Calculated properties

At the PW91 level, a (111) slab of δ-titanium(II) hydride (film thickness 7.7 Å) shows a vacuum work function of 4.19 eV.

At the LDA level, a (010) slab of orthorhombic TiNiAl4 (Amm2) (film thickness 5.9 Å) shows a vacuum work function of 4.17 eV.

According to PBEsol, the (11-20) surface of KPtS6I (P312) (9.2 Å film) has a vacuum work function of 5.19 eV.

According to PBEsol, a (110) film of NiFe (~9 Å slab cut parallel to {100} of the cubic parent structure, with Ru occupying the outermost Fe sites) has a vacuum work function of 4.98 eV.

According to r2SCAN+rVV10, a (010) slab of orthorhombic Ru2CoNi3Al6 (Cmmm) (film thickness 6.2 Å) has a vacuum work function of 4.97 eV.

At the PBE level, a (11-20) slab of rhombohedral NaCrSe2 (R-3m) (film thickness 5.7 Å) shows a vacuum work function of 4.10 eV.

According to PBE, a (101) slab of tetragonal BaIr2P2 (I4/mmm) (film thickness 11.3 Å) has a vacuum work function of 4.02 eV.

According to LDA, the (11-20) surface of CdPb (R-3m) (10.1 Å film) has a vacuum work function of 4.12 eV.